Computed values

| Compound | Space group | Case | Theory | Remark | Magnetic moment [μ_B/atom] |
|---|---|---|---|---|---|
| MnFeGe₂ | P4/mmm, #123 | (100) plane strained biaxially by -2.25%, remaining dimensions unchanged | DFT (r2SCAN) | doubtful: this method may have relaxed the cell to another structure than the given one | 1.03 |
| Fe₆GaSn | P6̄m2, #187 | - | DFT (r2SCAN) | - | 1.93 |
| YbFe2O4 | C2/m | - | DFT-PBEsol | 4f moments left out | 0.00 |
| CrFe2Ni5 | I4/mmm | - | SCAN+rVV10 | - | 1.40 |
| Mn₂CrGeS₆ | R3, #146 | ε_[0001] = +3%, uniaxial | DFT (r2SCAN) | - | 1.01 |
| KMoBr₆ | R3̄m, #166 | - | MS0 | - | 0.12 |
| BaSrTiRuO₆ | F4̄3m, #216 | - | hybrid DFT (HSE06) | - | 0.20 |
| Fe₃Pt₂Ni | C2/m, #12 | at 9 gigapascals | DFT (r2SCAN) | - | 1.72 |